{"formula": "BaIn2P2", "sg": "R-3m", "xc": "r2SCAN+rVV10", "energy separation ΔE to the next valence band [eV]": 1.19}